Simulation summary

TiN(001)/m-HfO₂(010)/TiN(001) stack, Hf atom (bonded to 5 O at 2.00 to 2.13 Å and 2 N at 2.19 to 2.62 Å; bonded to the added N; 2.7 Å into the monoclinic HfO2(010) from the electrode's outer plane) at interstitial N (2.1 Å into the monoclinic HfO2(010) from the electrode's outer plane) in a stack / PBEsol ΔSCF on r2SCAN geometries (remark: atoms' shifts narrowly missed their lab check; one small model of the interface; the stack has a lower, rebuilt form; includes a wider rearrangement of the stack; atoms move off their sites; a final state screened by an electron from the metal, up to 1 eV under the poorly screened one; the oxide's binding energies are probably too high) / Hf 4f XPS binding energy difference (solid vs. Fermi level minus gas-phase HfF₄ vs. vacuum level) -9.01 eV
monoclinic HfO2(010) between W(110) electrodes, Hf atom (bonded to 5 O at 2.01 to 2.20 Å; 2.7 Å into the monoclinic HfO2(010) from the electrode's outer plane) in a stack / LAK ΔSCF on r2SCAN geometries (remark: atoms' shifts narrowly missed their lab check; one small model of the interface; a final state screened by an electron from the metal, up to 1 eV under the poorly screened one; the oxide's binding energies are probably too high) / Hf 4f XPS binding energy difference (solid vs. Fermi level minus gas-phase HfF₄ vs. vacuum level) -9.00 eV
amorphous HfO₂ capacitor with TaN(001) electrodes, Hf atom (bonded to 7 O at 2.17 to 2.32 Å and 1 N at 2.39 Å; 2.7 Å into the amorphous HfO2 from the electrode's outer plane) in a stack / PBEsol ΔSCF on r2SCAN geometries (remark: atoms' shifts narrowly missed their lab check; one small model of the interface; the oxide's binding energies are probably too high) / Hf 4f XPS binding energy difference (solid vs. Fermi level minus gas-phase HfF₄ vs. vacuum level) -8.62 eV
W(001)/Hf₀.₅Zr₀.₅O₂/W(001) heterostructure with Hf₀.₅Zr₀.₅O₂ in the orthorhombic phase, Hf atom (bonded to 5 O at 2.06 to 2.27 Å and 2 W at 3.37 to 3.47 Å; 2.0 Å into the orthorhombic Hf0.5Zr0.5O2 from the electrode's outer plane that the polarization points towards) in a stack / PBEsol ΔSCF on r2SCAN geometries (remark: atoms' shifts narrowly missed their lab check; one small model of the interface; a final state screened by an electron from the metal, up to 1 eV under the poorly screened one; the oxide's binding energies are probably too high) / Hf 4f XPS binding energy difference (solid vs. Fermi level minus gas-phase HfF₄ vs. vacuum level) -9.42 eV
metal-insulator-metal stack of amorphous HfO₂ and amorphous SiO₂ with TiN(001) electrodes (oxygen excess of 1.7 nm⁻²), Hf atom (bonded to 6 O at 2.00 to 2.25 Å; bonded to the added O; 2.9 Å into the amorphous HfO2 from the electrode's outer plane) at interstitial O (2.0 Å into the amorphous HfO2 from the electrode's outer plane) in a stack / PBEsol ΔSCF on r2SCAN geometries (remark: atoms' shifts narrowly missed their lab check; one small model of the interface; includes a wider rearrangement of the stack; atoms move off their sites; the oxide's binding energies are probably too high) / Hf 4f XPS binding energy difference (solid vs. Fermi level minus gas-phase HfF₄ vs. vacuum level) -8.38 eV